the Σ43 (761)[-111] symmetric tilt grain boundary in diamond-cubic Si was studied in DFT-PBEsol (remark: not checked against measurements; may depend on the cell's size), where its grain boundary energy per unit area equals 0.509 J/m². Within RPBE, the Σ65 (740)[001] symmetric tilt grain boundary in fcc Cu (remark: the same calculation in r2SCAN missed its lab check) is found to have a grain boundary energy per unit area of 0.783 J/m².